Computed values

| formula | symmetry | case | method | result | experiment |
|---|---|---|---|---|---|
| gupeiite (triiron silicide) | - | - | HSE06 | density of states N(E) averaged over approximately E<sub>F</sub> ± 0.4 eV 0.583 states/eV per atom; spin polarization near E<sub>F</sub> -61.42 %; largest atomic spin magnetic moment 2.936 Bohr magnetons | ordered moment 2.23 μB (DO3, for Fe, D site, 8 nearest Fe neighbours, neutron diffraction) |
| delafossite CoPtO<sub>2</sub> | - | Te at the Co position, 1 in 7 | r2SCAN+rVV10 | density of states N(E) averaged over approximately E<sub>F</sub> ± 0.4 eV 0.415 states/eV per atom | - |
| trigonal Pt<sub>3</sub>SnZrSe<sub>10</sub> | P3m1, #156 | neutral Pt vacancy (site 2 of 3), 45-atom cell | r2SCAN+D3(BJ) | density of states N(E) averaged over approximately E<sub>F</sub> ± 0.4 eV 0.288 states/eV per atom | - |
| rhombohedral Cu<sub>7</sub>Nb<sub>6</sub> | R-3m, #166 | - | optB88-vdW | density of states N(E) averaged over approximately E<sub>F</sub> ± 0.4 eV 0.984 states/eV per atom | - |
| SrIr6SiAs3 | P-6m2 | neutral As vacancy, 33-atom cell | r2SCAN+SOC | density of states N(E) averaged over approximately E<sub>F</sub> ± 0.4 eV 0.408 states/eV per atom | - |
| Ni6AlTe2 | Cm | neutral Te interstitial, 36-atom cell | PBEsol | density of states N(E) averaged over approximately E<sub>F</sub> ± 0.4 eV 0.674 states/eV per atom | - |
| monoclinic In<sub>3</sub>Zn<sub>8</sub>Ca<sub>3</sub> | C2/m, #12 | Ga at the In position (8-fold site), 1 in 6 | r2SCAN+D3(BJ) | density of states N(E) averaged over approximately E<sub>F</sub> ± 0.4 eV 0.346 states/eV per atom | - |
| tetragonal V<sub>2</sub>TiN | P4/nmm, #129 | neutral vanadium-on-Ti antisite defect, 32-atom cell | HSE06 | density of states N(E) averaged over approximately E<sub>F</sub> ± 0.4 eV 0.532 states/eV per atom | - |
| InFeF3 | Pm-3m | Hg substituting for In, 1 in 8 | LDA | density of states N(E) averaged over approximately E<sub>F</sub> ± 0.4 eV 0.670 states/eV per atom; spin polarization near E<sub>F</sub> -99.95 %; net spin magnetisation per cell 33 Bohr magnetons; largest atomic spin magnetic moment 3.739 Bohr magnetons | - |
| orthorhombic CuSc<sub>2</sub>Y | Cmcm, #63 | neutral Sc-on-Y antisite defect, 32-atom cell | vdW-DF2 | density of states N(E) averaged over approximately E<sub>F</sub> ± 0.4 eV 1.237 states/eV per atom | - |
| Ti6NiAg3Al2 | I4mm | - | r2SCAN | density of states N(E) averaged over approximately E<sub>F</sub> ± 0.4 eV 1.040 states/eV per atom | - |
| Ta<sub>2</sub>BSe<sub>2</sub> | - | Te at the Se position in a sheet, 1 in 14 | optB88-vdW | density of states N(E) averaged over approximately E<sub>F</sub> ± 0.4 eV 0.355 states/eV per atom | - |
| La2Ni4AuSb3 | P-4m2 | - | r2SCAN | density of states N(E) averaged over approximately E<sub>F</sub> ± 0.4 eV 0.563 states/eV per atom | - |
| trigonal W<sub>2</sub>NbS<sub>3</sub>Se<sub>3</sub> | P3m1, #156 | - | r2SCAN+SOC | density of states N(E) averaged over approximately E<sub>F</sub> ± 0.4 eV 0.258 states/eV per atom | - |
| AlB2-type manganese diboride | - | In at the Mn position, 1 in 8 | WC | density of states N(E) averaged over approximately E<sub>F</sub> ± 0.4 eV 0.345 states/eV per atom; spin polarization near E<sub>F</sub> -3.15 %; net spin magnetisation per cell 3.392 Bohr magnetons; largest atomic spin magnetic moment 2.813 Bohr magnetons | - |
| rhombohedral GaAl<sub>31</sub>Ti<sub>8</sub>Hf<sub>8</sub> | R3m, #160 | - | SG4 | density of states N(E) averaged over approximately E<sub>F</sub> ± 0.4 eV 0.435 states/eV per atom | - |
| Ru2IrCo | P-6m2 | Pt substituting for Co, 25% Pt | PBEsol | density of states N(E) averaged over approximately E<sub>F</sub> ± 0.4 eV 1.082 states/eV per atom; spin polarization near E<sub>F</sub> 1.02 %; largest atomic spin magnetic moment 0.945 Bohr magnetons | - |
| monoclinic Si<sub>5</sub>C | P2/m, #10 | Ga at the Si position (site 3 of 5), 1 in 20 | PBEsol | density of states N(E) averaged over approximately E<sub>F</sub> ± 0.4 eV 0.200 states/eV per atom | - |
| monoclinic VTi<sub>3</sub>Ge<sub>4</sub>Si<sub>4</sub> | C2, #5 | neutral Si-on-Ge antisite defect (next to 3 Ge, 2 Si, 2 Ti and 3 V), 36-atom cell | r2SCAN+SOC | density of states N(E) averaged over approximately E<sub>F</sub> ± 0.4 eV 0.325 states/eV per atom | - |
| rhombohedral Al<sub>2</sub>Au<sub>4</sub>ScCa | R-3m, #166 | Ga at the Al position, 1 in 8 | HSE06 | density of states N(E) averaged over approximately E<sub>F</sub> ± 0.4 eV 0.332 states/eV per atom | - |
| Nb2Mo3 | P4/mmm | neutral Mo vacancy (site 2 of 4), 40-atom cell | r2SCAN | density of states N(E) averaged over approximately E<sub>F</sub> ± 0.4 eV 0.653 states/eV per atom | - |
| orthorhombic SnGa<sub>2</sub>Ti<sub>5</sub> | Fmmm, #69 | In at the Sn position, 1 in 4 | AM05 | density of states N(E) averaged over approximately E<sub>F</sub> ± 0.4 eV 1.288 states/eV per atom | - |
| Mg2IrAl3 | R-3m | Ag substituting for Ir, 1 in 8 | HISS | density of states N(E) averaged over approximately E<sub>F</sub> ± 0.4 eV 0.284 states/eV per atom | - |
| MgScHfFe | P4mm | neutral Mg vacancy, 32-atom cell | r2SCAN | density of states N(E) averaged over approximately E<sub>F</sub> ± 0.4 eV 0.662 states/eV per atom; spin polarization near E<sub>F</sub> 13.19 %; net spin magnetisation per cell 5.643 Bohr magnetons; largest atomic spin magnetic moment 1.419 Bohr magnetons | - |